DFT results

r2SCAN on r2SCAN+rVV10 geometries gives a surface Ti atom (bonded to 3 O, and to 3 O of the adsorbate; 0.9 Å above the adsorbate-free surface's top heavy atom) beside intact adsorbed O3 on fully oxygen-covered TiN(111), with the O adatoms extending the N sublattice and a third of them carrying H (adsorption density 1.08 nm⁻²) (remark: an idealized termination; at best metastable, as a reacted form is lower; a bond of the surface opens) a Bader charge of Ti (ground state) of 2.20 e and a Bader charge of Ti (with the core hole, counting its charge) of 1.85 e.
r2SCAN meta-GGA gives a Ti atom (bonded to 1 O at 2.00 Å and 5 N at 2.07 to 2.21 Å; 2.5 Å from the defect's centre; in the electrode's outer plane) at interstitial H (2.4 Å into the amorphous HfO2 from the electrode's outer plane) in a stack of TiN(001)–amorphous HfO2–TiN(001) junction with O added at an areal density of 5.2 nm⁻² (remark: one small model of the interface; the stack has a lower, rebuilt form) a Bader charge of Ti (ground state) of 2.04 e.